Relaxed structures from a DFT study of As on Ga's site in free-standing monolayer GaSe

They can include metastable forms and reference structures, such as a clean host or a free molecule. Learned potentials proposed many of the starting structures, and made any amorphous part.

A slab (AsGa71Se72, charge -2), relaxed in r2SCAN+rVV10:
144
Lattice="22.5035 0 0 -11.2517 19.4886 0 0 0 21" pbc="T T F"
Se -5.542 18.385 8.041
Se 5.52 18.36 8.031
Se 18.731 2.15 8.095
Se 3.79 2.179 8.108
Se 7.523 2.167 8.142
Se 11.26 2.169 8.121
Se 15.001 2.154 8.147
Se -1.87 5.404 8.089
Se 5.637 5.43 8.135
Se 9.387 5.422 8.13
Se 13.137 5.417 8.13
Se 16.886 5.416 8.136
Se 1.9 5.462 8.081
Se -0.004 8.648 8.145
Se -3.753 8.656 8.133
Se 3.759 8.674 8.126
Se 7.508 8.671 8.128
Se 11.258 8.673 8.13
Se 15.004 8.666 8.126
Se -5.627 11.909 8.129
Se -1.879 11.901 8.123
Se 1.861 11.898 8.124
Se 5.612 11.9 8.121
Se 9.371 11.923 8.139
Se 13.128 11.927 8.142
Se -0.011 15.145 8.124
Se 3.727 15.138 8.145
Se 7.454 15.132 8.105
Se -7.484 15.17 8.101
Se -3.751 15.15 8.146
Se 11.237 15.17 8.089
Se -1.858 18.403 8.127
Se 1.847 18.399 8.127
Se 0.076 2.125 8.233
Se 9.357 18.409 8.324
Se -9.413 18.48 8.491
Ga 3.905 0.023 9.29
Ga 11.252 0.005 9.288
Ga 20.666 3.145 9.302
Ga 13.138 3.244 9.287
Ga 16.914 3.232 9.284
Ga 1.891 3.284 9.285
Ga 5.625 3.252 9.286
Ga 9.393 3.251 9.287
Ga -0.008 6.441 9.278
Ga -3.699 6.463 9.282
Ga 3.734 6.503 9.284
Ga 7.505 6.505 9.287
Ga 11.264 6.503 9.285
Ga 15.023 6.496 9.286
Ga -5.618 9.74 9.286
Ga -1.876 9.732 9.287
Ga 1.87 9.732 9.286
Ga 5.623 9.748 9.287
Ga 9.379 9.76 9.286
Ga 13.137 9.758 9.286
Ga -7.493 13.021 9.283
Ga -3.748 12.98 9.287
Ga -0.008 12.981 9.285
Ga 3.736 12.973 9.287
Ga 7.474 13.004 9.285
Ga 11.244 13.042 9.283
Ga -1.872 16.239 9.286
Ga 1.859 16.236 9.286
Ga 9.331 16.228 9.289
Ga 13.119 16.188 9.299
Ga -5.63 16.273 9.279
Ga 5.614 16.26 9.277
Ga -3.74 19.474 9.28
Ga 3.748 19.454 9.281
Ga 7.38 19.467 9.277
As 1.067 0.397 10.503
Ga 21.122 0.423 10.502
Ga 3.907 0.023 11.714
Ga 11.253 0.005 11.715
Ga 20.666 3.147 11.704
Ga 13.138 3.244 11.715
Ga 16.914 3.233 11.718
Ga 1.891 3.282 11.712
Ga 5.625 3.253 11.718
Ga 9.394 3.252 11.715
Ga -0.007 6.441 11.725
Ga -3.699 6.464 11.72
Ga 3.734 6.502 11.719
Ga 7.506 6.505 11.716
Ga 11.264 6.503 11.717
Ga 15.023 6.496 11.716
Ga -5.618 9.74 11.716
Ga -1.876 9.732 11.716
Ga 1.87 9.732 11.716
Ga 5.623 9.748 11.716
Ga 9.379 9.76 11.716
Ga 13.137 9.758 11.716
Ga -7.493 13.021 11.72
Ga -3.748 12.98 11.715
Ga -0.008 12.981 11.717
Ga 3.736 12.974 11.715
Ga 7.474 13.005 11.717
Ga 11.244 13.042 11.72
Ga -1.872 16.24 11.716
Ga 1.859 16.236 11.716
Ga 9.331 16.23 11.711
Ga 13.119 16.188 11.704
Ga -5.63 16.272 11.724
Ga 5.614 16.261 11.725
Ga -3.739 19.474 11.722
Ga 3.749 19.454 11.721
Ga 7.384 19.47 11.72
Se -9.413 18.479 12.512
Se 9.357 18.409 12.68
Se 0.077 2.125 12.77
Se 18.731 2.15 12.908
Se 3.79 2.179 12.894
Se 7.524 2.167 12.86
Se 11.261 2.169 12.881
Se 15.001 2.155 12.855
Se -1.869 5.406 12.915
Se 5.638 5.43 12.868
Se 9.387 5.422 12.872
Se 13.137 5.417 12.872
Se 16.886 5.416 12.866
Se 1.9 5.46 12.921
Se -0.003 8.648 12.857
Se -3.753 8.656 12.869
Se 3.759 8.674 12.876
Se 7.508 8.672 12.874
Se 11.258 8.673 12.872
Se 15.004 8.666 12.876
Se -5.627 11.909 12.873
Se -1.879 11.901 12.88
Se 1.861 11.898 12.878
Se 5.612 11.901 12.881
Se 9.37 11.923 12.863
Se 13.128 11.927 12.86
Se -0.011 15.145 12.878
Se 3.728 15.139 12.856
Se 7.455 15.133 12.896
Se -7.484 15.17 12.902
Se -3.751 15.15 12.856
Se 11.237 15.17 12.913
Se -1.858 18.403 12.876
Se 1.847 18.399 12.875
Se -5.541 18.385 12.962
Se 5.523 18.362 12.969

A slab (AsGa71Se72, charge -2), relaxed in HSE06:
144
Lattice="22.6561 0 0 -11.328 19.6207 0 0 0 21" pbc="T T F"
Se -9.284 18.429 7.611
Se -7.517 15.21 7.819
Se -5.607 18.524 7.823
Se -0.028 2.218 7.875
Se 3.717 2.199 7.932
Se 7.543 2.187 7.899
Se 11.349 2.181 7.924
Se 9.438 5.444 7.904
Se 13.233 5.434 7.931
Se 5.639 5.453 7.908
Se -3.756 8.696 7.925
Se 3.764 8.729 7.908
Se 7.54 8.709 7.901
Se 11.327 8.701 7.895
Se 15.117 8.691 7.914
Se -5.648 11.962 7.878
Se -1.871 11.977 7.905
Se 1.896 11.993 7.926
Se 5.66 12.003 7.895
Se 9.428 11.976 7.883
Se 13.213 11.969 7.873
Se -3.743 15.245 7.861
Se 0.027 15.267 7.907
Se 3.804 15.282 7.94
Se 11.268 15.25 7.9
Se -1.851 18.537 7.891
Se 1.936 18.54 7.934
Se 9.478 18.525 7.944
Se 15.153 2.179 7.977
Se 17.019 5.413 7.97
Se 1.876 5.457 8.013
Se 0.002 8.702 7.954
Se 7.573 15.286 7.983
Se -1.864 5.387 8.107
Se 5.753 18.561 8.052
Se 18.958 2.164 8.157
Ga -11.088 19.564 8.819
Ga -9.426 16.335 8.909
Ga 9.431 9.801 9.041
Ga 13.219 9.795 9.04
Ga -3.766 13.07 9.029
Ga 11.32 13.068 9.031
Ga 15.112 13.059 9.01
Ga -5.649 16.348 8.977
Ga -1.874 16.353 9.034
Ga -7.551 19.587 8.958
Ga -3.764 19.616 9.027
Ga 15.146 0.003 9.135
Ga 5.622 3.265 9.053
Ga 9.433 3.263 9.056
Ga 13.243 3.256 9.094
Ga -3.769 6.533 9.139
Ga 7.529 6.523 9.055
Ga 11.328 6.525 9.058
Ga 15.128 6.515 9.089
Ga 3.773 6.562 9.127
Ga -5.645 9.792 9.055
Ga -1.877 9.8 9.087
Ga 1.887 9.806 9.092
Ga 5.65 9.819 9.051
Ga 0.007 13.084 9.061
Ga 3.786 13.092 9.072
Ga 7.551 13.078 9.063
Ga 1.91 16.359 9.081
Ga 5.685 16.36 9.146
Ga 0.03 19.617 9.065
Ga 1.809 3.268 9.199
Ga 17.027 3.258 9.191
Ga 0.013 6.551 9.214
Ga 9.454 16.403 9.183
Ga -1.776 3.204 9.346
Ga 7.679 19.59 9.294
As 0.328 0.375 11.174
Ga -5.664 16.347 11.434
Ga 13.168 16.342 11.36
Ga -7.544 19.562 11.414
Ga 5.577 3.263 11.505
Ga 9.413 3.261 11.512
Ga 7.513 6.516 11.511
Ga 11.319 6.528 11.513
Ga 15.117 6.526 11.546
Ga -5.669 9.835 11.511
Ga -1.881 9.822 11.545
Ga 5.644 9.825 11.505
Ga 9.428 9.801 11.496
Ga 13.213 9.806 11.495
Ga -3.781 13.085 11.484
Ga -0.007 13.094 11.516
Ga 3.776 13.091 11.53
Ga 7.531 13.069 11.512
Ga 11.309 13.077 11.484
Ga 15.085 13.095 11.465
Ga -1.897 16.358 11.491
Ga 1.887 16.357 11.538
Ga -3.79 19.617 11.484
Ga -0.002 19.616 11.52
Ga 1.565 2.604 11.563
Ga 13.225 3.259 11.551
Ga 17.03 3.255 11.641
Ga -3.787 6.596 11.583
Ga 3.701 6.57 11.579
Ga 1.885 9.818 11.553
Ga 5.669 16.354 11.601
Ga 3.779 19.612 11.586
Ga 0.078 6.535 11.669
Ga 9.401 16.472 11.664
Ga 7.703 19.526 11.772
Ga -1.73 3.266 11.858
Se -9.527 18.545 12.436
Se 3.753 2.062 12.628
Se 7.513 2.172 12.636
Se 7.542 8.712 12.641
Se 11.323 8.717 12.648
Se -5.688 12.029 12.636
Se 9.438 11.973 12.647
Se 13.213 11.991 12.628
Se 11.359 15.245 12.61
Se -7.585 15.298 12.563
Se -3.795 15.263 12.619
Se -5.653 18.486 12.613
Se -1.906 18.532 12.647
Se 11.305 2.177 12.669
Se 15.082 2.179 12.74
Se 5.644 5.438 12.666
Se 9.426 5.444 12.657
Se 1.945 5.501 12.733
Se 13.201 5.454 12.681
Se 16.98 5.476 12.741
Se 15.096 8.734 12.658
Se -3.806 8.798 12.703
Se -0.007 8.792 12.727
Se 3.799 8.783 12.696
Se -1.905 12.025 12.662
Se 1.878 12.021 12.672
Se 5.658 11.985 12.673
Se 7.532 15.184 12.696
Se -0.023 15.275 12.662
Se 3.749 15.252 12.704
Se 1.854 18.529 12.7
Se 5.613 18.521 12.748
Se 18.887 2.171 12.801
Se -1.94 5.585 12.751
Se 9.262 18.341 13.105
Se 0.011 2.782 13.389

A slab (AsGa71Se72, charge +2), relaxed in HSE06:
144
Lattice="22.6561 0 0 -11.328 19.6207 0 0 0 21" pbc="T T F"
Se 3.81 2.199 8.074
Se 7.568 2.182 8.141
Se 11.328 2.18 8.145
Se 15.089 2.182 8.141
Se 18.846 2.199 8.074
Se -1.895 5.471 8.117
Se 1.896 5.471 8.117
Se 5.674 5.462 8.141
Se 9.444 5.452 8.146
Se 13.213 5.452 8.146
Se 16.982 5.462 8.141
Se -3.779 8.725 8.148
Se 0 8.725 8.143
Se 3.779 8.725 8.148
Se 7.552 8.72 8.146
Se 11.328 8.716 8.146
Se 15.104 8.72 8.146
Se -5.661 11.985 8.149
Se -1.887 11.991 8.148
Se 1.887 11.991 8.148
Se 5.661 11.985 8.149
Se 9.434 11.976 8.142
Se 13.222 11.976 8.142
Se -7.537 15.243 8.118
Se 7.537 15.243 8.118
Se 11.328 15.22 8.074
Se -3.771 15.258 8.144
Se 0 15.259 8.149
Se 3.772 15.258 8.143
Se -5.642 18.526 8.118
Se -1.882 18.53 8.149
Se 1.882 18.53 8.149
Se 5.642 18.526 8.118
Se 0 2.252 8.153
Se -9.378 18.494 8.154
Se 9.378 18.494 8.154
Ga 0 0 8.901
Ga 3.86 0.054 9.246
Ga 18.796 0.054 9.246
Ga 1.977 3.315 9.246
Ga 20.68 3.315 9.246
Ga 9.445 16.251 9.245
Ga 13.211 16.251 9.245
Ga 7.574 0.006 9.296
Ga 11.328 0.006 9.308
Ga 15.083 0.006 9.296
Ga 5.699 3.29 9.282
Ga 9.454 3.279 9.304
Ga 13.202 3.279 9.304
Ga 16.957 3.29 9.282
Ga 7.568 6.547 9.304
Ga 11.328 6.54 9.306
Ga 15.089 6.547 9.304
Ga 0 6.554 9.284
Ga 3.792 6.555 9.295
Ga 18.864 6.555 9.295
Ga -1.89 9.815 9.304
Ga 1.89 9.815 9.304
Ga 5.67 9.806 9.308
Ga 9.442 9.793 9.305
Ga 13.215 9.793 9.305
Ga 16.986 9.806 9.308
Ga 11.328 13.039 9.283
Ga -3.772 13.076 9.305
Ga 0 13.08 9.307
Ga 3.772 13.076 9.305
Ga 7.547 13.059 9.296
Ga 15.109 13.058 9.296
Ga -5.652 16.343 9.285
Ga -1.882 16.349 9.305
Ga 1.883 16.349 9.305
Ga 5.652 16.343 9.285
As 0 -0.001 11.617
Ga 3.869 0.079 11.692
Ga 18.787 0.079 11.692
Ga 2.004 3.311 11.692
Ga 5.704 3.292 11.746
Ga 16.953 3.292 11.746
Ga 20.653 3.311 11.692
Ga 0 6.545 11.739
Ga 11.328 13.035 11.747
Ga 9.462 16.229 11.691
Ga 13.195 16.229 11.691
Ga -5.659 16.348 11.74
Ga 5.66 16.348 11.74
Ga 7.564 0.009 11.757
Ga 11.328 0.007 11.767
Ga 15.092 0.009 11.757
Ga 9.454 3.279 11.762
Ga 13.202 3.279 11.762
Ga 3.791 6.545 11.756
Ga 7.567 6.547 11.762
Ga 11.328 6.54 11.765
Ga 15.089 6.547 11.762
Ga 18.865 6.545 11.756
Ga -1.889 9.811 11.761
Ga 1.889 9.811 11.761
Ga 5.671 9.806 11.767
Ga 9.441 9.793 11.763
Ga 13.215 9.793 11.763
Ga 16.986 9.806 11.767
Ga -3.775 13.078 11.762
Ga 0 13.08 11.765
Ga 3.775 13.078 11.762
Ga 7.555 13.064 11.757
Ga 15.102 13.064 11.757
Ga -1.886 16.35 11.762
Ga 1.886 16.35 11.762
Se 0 2.099 12.761
Se -9.51 18.57 12.762
Se 9.51 18.57 12.761
Se 3.793 2.189 12.919
Se 7.555 2.183 12.913
Se 11.328 2.181 12.926
Se 15.101 2.183 12.913
Se 18.863 2.189 12.919
Se -1.874 5.42 12.905
Se 1.874 5.42 12.905
Se 5.668 5.451 12.913
Se 9.441 5.45 12.924
Se 13.215 5.45 12.924
Se 16.988 5.451 12.913
Se -3.773 8.712 12.918
Se 0 8.704 12.911
Se 3.773 8.712 12.918
Se 7.554 8.719 12.926
Se 11.328 8.718 12.924
Se 15.103 8.719 12.926
Se -5.669 11.996 12.919
Se -1.89 11.989 12.92
Se 1.89 11.989 12.92
Se 5.669 11.996 12.919
Se 9.441 11.986 12.914
Se 13.215 11.986 12.914
Se 11.328 15.241 12.919
Se -7.57 15.287 12.905
Se -3.79 15.268 12.912
Se 0 15.262 12.92
Se 3.79 15.268 12.912
Se 7.571 15.287 12.905
Se -5.697 18.533 12.905
Se -1.896 18.532 12.919
Se 1.896 18.532 12.919
Se 5.697 18.533 12.905

A slab (AsGa71Se72, charge +1, net moment 1 μB), relaxed in HSE06:
144
Lattice="22.6561 0 0 -11.328 19.6207 0 0 0 21" pbc="T T F"
Se 3.823 2.207 7.969
Se 7.588 2.19 8.035
Se 0.018 2.252 8.029
Se -1.889 5.462 8.048
Se 1.91 5.494 8.01
Se 5.691 5.476 8.035
Se -7.542 15.254 8.048
Se -9.368 18.51 8.029
Se -5.615 18.528 8.01
Se 11.352 2.186 8.06
Se 15.116 2.18 8.082
Se 18.871 2.156 8.084
Se 16.999 5.448 8.081
Se 9.463 5.464 8.054
Se 13.231 5.456 8.072
Se -3.774 8.723 8.074
Se 0.004 8.732 8.056
Se 3.792 8.744 8.051
Se 7.569 8.738 8.06
Se 11.341 8.731 8.072
Se 15.112 8.725 8.077
Se -5.661 11.991 8.074
Se -1.883 11.993 8.065
Se 1.896 12 8.068
Se 5.675 12.007 8.074
Se 9.446 12.001 8.082
Se 13.218 11.997 8.081
Se -3.764 15.259 8.056
Se 0.012 15.263 8.068
Se 3.791 15.269 8.09
Se 7.568 15.284 8.119
Se 11.303 15.264 8.084
Se -1.86 18.532 8.051
Se 1.908 18.531 8.074
Se 5.692 18.533 8.12
Se 9.471 18.548 8.19
Ga 0.116 0.067 9.04
Ga 3.857 0.04 9.125
Ga 1.964 3.32 9.125
Ga 7.587 0.011 9.189
Ga 11.347 0.008 9.217
Ga 15.106 0.005 9.243
Ga 5.705 3.294 9.169
Ga 9.469 3.285 9.205
Ga 13.227 3.279 9.228
Ga 16.987 3.277 9.241
Ga 20.737 3.295 9.185
Ga -3.775 6.548 9.226
Ga 11.344 6.55 9.222
Ga 15.109 6.547 9.233
Ga 0.012 6.552 9.191
Ga 3.803 6.565 9.189
Ga 7.579 6.558 9.205
Ga -5.66 9.813 9.232
Ga -1.883 9.817 9.22
Ga 1.898 9.819 9.212
Ga 5.68 9.823 9.217
Ga 9.453 9.815 9.228
Ga 13.224 9.812 9.233
Ga -7.545 13.077 9.226
Ga -3.768 13.081 9.22
Ga 0.005 13.083 9.222
Ga 3.781 13.083 9.233
Ga 7.557 13.08 9.243
Ga 11.331 13.073 9.241
Ga 13.222 16.311 9.185
Ga -5.648 16.355 9.191
Ga -1.876 16.355 9.212
Ga 1.893 16.354 9.233
Ga 18.867 0.017 9.308
Ga 9.448 16.331 9.308
Ga 5.663 16.35 9.269
Ga 7.571 0.015 11.648
Ga 3.871 0.074 11.569
Ga 2 3.316 11.569
Ga 5.711 3.297 11.629
Ga 20.702 3.281 11.633
Ga 0.012 6.539 11.647
Ga 3.798 6.55 11.648
Ga 13.192 16.288 11.633
Ga -5.659 16.362 11.647
As 11.308 19.61 11.617
Ga 11.325 0.008 11.674
Ga 15.073 0.001 11.699
Ga 9.464 3.285 11.662
Ga 13.221 3.28 11.685
Ga 16.984 3.273 11.7
Ga -3.774 6.538 11.685
Ga 11.342 6.548 11.68
Ga 15.109 6.547 11.69
Ga 7.576 6.554 11.662
Ga -5.661 9.812 11.69
Ga -1.885 9.811 11.676
Ga 1.891 9.807 11.669
Ga 5.669 9.804 11.674
Ga 9.451 9.81 11.685
Ga 13.224 9.811 11.69
Ga -7.553 13.084 11.685
Ga -3.774 13.083 11.676
Ga -0.003 13.079 11.679
Ga 3.769 13.07 11.69
Ga 7.537 13.053 11.699
Ga 11.326 13.072 11.7
Ga 1.876 16.349 11.69
Ga 5.639 16.336 11.724
Ga -1.889 16.355 11.669
Ga 9.389 16.316 11.766
Ga 7.497 19.593 11.766
Se 0.068 2.146 12.682
Se -9.436 18.606 12.681
Se 3.811 2.2 12.785
Se 7.565 2.191 12.802
Se 11.331 2.186 12.831
Se -1.857 5.422 12.82
Se 1.9 5.433 12.795
Se 5.68 5.456 12.802
Se 9.45 5.456 12.825
Se 13.223 5.456 12.842
Se 17.001 5.453 12.846
Se -3.765 8.715 12.838
Se 0.005 8.703 12.818
Se 3.777 8.708 12.821
Se 7.559 8.72 12.831
Se 11.337 8.724 12.842
Se 15.112 8.725 12.847
Se -5.663 12.003 12.838
Se -1.891 11.989 12.833
Se 1.879 11.978 12.835
Se 5.651 11.968 12.846
Se 13.223 11.997 12.846
Se -7.561 15.302 12.82
Se -3.789 15.274 12.818
Se -0.015 15.259 12.835
Se -5.673 18.55 12.795
Se -1.898 18.538 12.821
Se 1.862 18.53 12.846
Se 15.102 2.183 12.851
Se 18.889 2.185 12.865
Se 9.442 11.987 12.851
Se 3.75 15.245 12.857
Se 7.512 15.213 12.884
Se 11.337 15.266 12.865
Se 5.603 18.52 12.884
Se 9.251 18.421 13.031

A slab (AsGa71Se72, charge +1, net moment 1 μB), relaxed in HSE06:
144
Lattice="22.6561 0 0 -11.328 19.6207 0 0 0 21" pbc="T T F"
Se 3.789 2.19 8.098
Se 7.558 2.182 8.117
Se 11.33 2.18 8.117
Se 15.101 2.181 8.122
Se 18.87 2.186 8.108
Se 13.216 5.45 8.117
Se -1.889 5.457 8.116
Se 1.89 5.46 8.112
Se 5.669 5.455 8.117
Se 9.443 5.45 8.115
Se 16.99 5.452 8.121
Se -3.777 8.722 8.118
Se 0 8.721 8.121
Se 3.777 8.724 8.115
Se 7.553 8.719 8.114
Se 11.329 8.717 8.114
Se 15.105 8.718 8.116
Se -5.662 11.987 8.116
Se -1.888 11.991 8.118
Se 1.887 11.991 8.118
Se 5.661 11.988 8.115
Se 9.438 11.983 8.115
Se 13.218 11.983 8.116
Se 11.326 15.243 8.095
Se -7.544 15.252 8.107
Se -3.775 15.26 8.118
Se 0 15.261 8.118
Se 3.775 15.261 8.12
Se 7.544 15.253 8.11
Se -5.653 18.529 8.108
Se -1.884 18.531 8.117
Se 1.886 18.531 8.119
Se 5.657 18.529 8.115
Se 0.001 2.197 8.185
Se -9.419 18.518 8.168
Se 9.424 18.52 8.181
Ga -11.321 19.614 9.194
Ga 3.826 0.027 9.259
Ga 7.565 0.003 9.27
Ga 11.329 0.004 9.274
Ga 15.092 0.003 9.274
Ga 18.833 0.025 9.272
Ga 1.937 3.302 9.268
Ga 5.682 3.281 9.269
Ga 9.448 3.275 9.272
Ga 13.211 3.275 9.274
Ga 16.976 3.279 9.276
Ga 20.723 3.299 9.274
Ga 0.001 6.548 9.273
Ga 7.561 6.543 9.271
Ga 11.329 6.539 9.272
Ga 15.097 6.542 9.274
Ga 18.872 6.55 9.274
Ga 3.786 6.551 9.27
Ga -1.89 9.814 9.274
Ga 1.89 9.814 9.273
Ga 5.668 9.808 9.27
Ga 9.442 9.8 9.27
Ga 13.216 9.8 9.271
Ga 16.989 9.808 9.273
Ga -3.775 13.078 9.272
Ga 0 13.081 9.273
Ga 3.774 13.077 9.272
Ga 7.548 13.066 9.269
Ga 11.328 13.058 9.267
Ga 15.108 13.067 9.269
Ga -5.658 16.347 9.267
Ga 5.658 16.346 9.272
Ga 9.437 16.291 9.264
Ga 13.217 16.293 9.257
Ga -1.885 16.351 9.273
Ga 1.884 16.351 9.274
Ga 3.855 0.043 11.705
Ga 7.57 0.006 11.729
Ga 11.327 0.004 11.731
Ga 15.084 0.004 11.733
Ga 18.801 0.034 11.718
Ga 1.963 3.329 11.714
Ga 5.688 3.285 11.729
Ga 9.449 3.276 11.729
Ga 13.209 3.276 11.731
Ga 16.972 3.282 11.736
Ga 20.7 3.324 11.721
Ga 7.563 6.544 11.728
Ga 11.329 6.539 11.729
Ga 15.096 6.543 11.731
Ga 0.001 6.553 11.73
Ga 3.792 6.559 11.728
Ga 18.866 6.558 11.733
Ga -1.891 9.816 11.73
Ga 1.891 9.815 11.729
Ga 5.668 9.808 11.728
Ga 9.442 9.799 11.727
Ga 13.215 9.799 11.728
Ga 16.988 9.809 11.73
Ga -3.775 13.078 11.729
Ga -0.001 13.081 11.73
Ga 3.774 13.077 11.729
Ga 7.544 13.057 11.727
Ga 11.328 13.051 11.727
Ga 15.108 13.062 11.728
Ga -5.658 16.347 11.723
Ga 5.655 16.344 11.728
Ga 9.429 16.255 11.71
Ga 13.218 16.259 11.703
Ga -1.886 16.351 11.729
Ga 1.883 16.351 11.73
As 22.648 0.007 11.839
Se -9.373 18.489 12.845
Se 3.791 2.189 12.899
Se 7.559 2.183 12.884
Se 11.328 2.181 12.888
Se 15.098 2.181 12.888
Se 18.87 2.186 12.905
Se 0.009 2.295 12.875
Se -1.893 5.469 12.895
Se 1.897 5.471 12.893
Se 5.67 5.456 12.884
Se 9.443 5.451 12.886
Se 13.215 5.451 12.888
Se 16.988 5.455 12.888
Se -3.779 8.728 12.889
Se 0 8.724 12.884
Se 3.779 8.727 12.887
Se 7.553 8.72 12.885
Se 11.328 8.717 12.886
Se 15.103 8.72 12.887
Se -5.663 11.989 12.886
Se -1.889 11.993 12.886
Se 1.887 11.992 12.885
Se 5.661 11.985 12.886
Se 9.438 11.982 12.882
Se 13.217 11.982 12.883
Se 7.541 15.244 12.891
Se 11.328 15.241 12.897
Se -7.547 15.253 12.887
Se -3.779 15.262 12.881
Se -0.002 15.261 12.886
Se 3.774 15.259 12.884
Se -5.656 18.529 12.888
Se -1.886 18.531 12.887
Se 1.882 18.53 12.889
Se 5.649 18.526 12.894
Se 9.354 18.467 12.867

A slab (AsGa71Se72), relaxed in HSE06:
144
Lattice="22.6561 0 0 -11.328 19.6207 0 0 0 21" pbc="T T F"
Se 3.823 2.204 7.73
Se 0.016 2.267 7.749
Se 7.594 2.185 7.807
Se -1.9 5.447 7.848
Se 1.909 5.506 7.779
Se 5.692 5.479 7.807
Se 9.467 5.462 7.843
Se -0.004 8.729 7.845
Se 3.79 8.751 7.836
Se -7.558 15.246 7.846
Se -3.767 15.246 7.843
Se -9.354 18.496 7.751
Se -5.602 18.515 7.776
Se -1.851 18.522 7.834
Se 11.361 2.177 7.857
Se 15.128 2.166 7.904
Se 13.234 5.447 7.879
Se 16.999 5.422 7.901
Se -3.784 8.709 7.877
Se 7.57 8.745 7.858
Se 11.337 8.732 7.879
Se 15.104 8.716 7.888
Se -5.674 11.983 7.876
Se -1.89 11.985 7.86
Se 1.896 12.001 7.871
Se 5.675 12.02 7.883
Se 9.443 12.012 7.904
Se 13.198 12.006 7.9
Se 0.017 15.256 7.87
Se 3.805 15.273 7.924
Se 1.923 18.52 7.882
Se 18.874 2.092 7.984
Se 7.597 15.317 8.04
Se 11.252 15.295 7.984
Se 5.739 18.535 8.041
Se 9.519 18.572 8.07
Ga 3.845 0.019 8.873
Ga 0.219 0.124 8.881
Ga 1.942 3.313 8.873
Ga 5.699 3.287 8.93
Ga 7.587 0.002 8.959
Ga 9.468 3.277 8.987
Ga 13.237 3.265 9.035
Ga 20.765 3.269 8.991
Ga 0.007 6.541 8.973
Ga 11.344 6.546 9.02
Ga 15.113 6.533 9.042
Ga 18.881 6.531 9.034
Ga 3.799 6.563 8.961
Ga 7.576 6.556 8.987
Ga -1.891 9.807 9.014
Ga 1.892 9.813 9.001
Ga 5.675 9.829 9.011
Ga 9.449 9.825 9.035
Ga 13.218 9.816 9.041
Ga 16.99 9.805 9.035
Ga -3.777 13.074 9.013
Ga -0.001 13.076 9.019
Ga 3.781 13.084 9.049
Ga 15.1 13.08 9.032
Ga -5.657 16.35 8.97
Ga -1.88 16.347 8.999
Ga 1.897 16.347 9.049
Ga 13.217 16.343 8.992
Ga 0.026 19.615 9.009
Ga 16.997 3.251 9.085
Ga 7.556 13.083 9.083
Ga 11.317 13.089 9.084
Ga 3.784 19.618 9.083
Ga 5.662 16.345 9.16
Ga 9.448 16.414 9.293
Ga 7.614 19.591 9.293
Ga 3.84 0.05 11.318
Ga 1.965 3.29 11.319
Ga 7.556 0.005 11.417
Ga 20.725 3.246 11.442
Ga 5.697 3.285 11.388
Ga 9.455 3.275 11.442
Ga 0.007 6.522 11.429
Ga 3.786 6.533 11.418
Ga 7.568 6.546 11.443
Ga 13.176 16.32 11.443
Ga -5.673 16.359 11.426
As 11.268 19.58 11.351
Ga 16.995 3.241 11.541
Ga 13.224 3.267 11.492
Ga 11.338 6.542 11.476
Ga 15.111 6.534 11.499
Ga 18.883 6.517 11.492
Ga -1.894 9.797 11.47
Ga 1.88 9.791 11.457
Ga 5.651 9.789 11.466
Ga 9.445 9.814 11.492
Ga 13.217 9.815 11.498
Ga 16.989 9.805 11.492
Ga 7.51 13.032 11.531
Ga -3.787 13.075 11.468
Ga -0.019 13.066 11.475
Ga 3.754 13.057 11.507
Ga 11.308 13.094 11.54
Ga 15.089 13.088 11.491
Ga -1.905 16.347 11.455
Ga 1.86 16.337 11.507
Ga -0.02 19.614 11.465
Ga 3.716 19.603 11.531
Ga 5.618 16.321 11.613
Ga 9.333 16.442 11.781
Ga 7.581 19.478 11.781
Se 0.089 2.119 12.441
Se -9.441 18.633 12.44
Se 3.801 2.189 12.522
Se 7.551 2.184 12.568
Se 11.316 2.177 12.617
Se -1.851 5.411 12.611
Se 1.899 5.415 12.557
Se 5.671 5.442 12.57
Se 9.44 5.446 12.608
Se 13.215 5.45 12.641
Se -3.77 8.705 12.635
Se -0.003 8.687 12.604
Se 3.762 8.684 12.603
Se 7.547 8.706 12.618
Se 11.33 8.714 12.641
Se 15.106 8.718 12.648
Se -5.671 11.997 12.634
Se -1.906 11.976 12.625
Se 1.855 11.955 12.631
Se -0.044 15.244 12.63
Se -7.563 15.306 12.609
Se -3.803 15.268 12.601
Se -1.923 18.531 12.601
Se -5.683 18.551 12.556
Se 15.084 2.176 12.677
Se 18.905 2.187 12.699
Se 16.998 5.446 12.66
Se 5.619 11.927 12.662
Se 9.43 11.97 12.677
Se 13.219 11.993 12.659
Se 7.464 15.136 12.741
Se 3.702 15.214 12.697
Se 11.349 15.274 12.699
Se 1.814 18.517 12.661
Se 5.515 18.511 12.741
Se 9.011 18.28 13.27
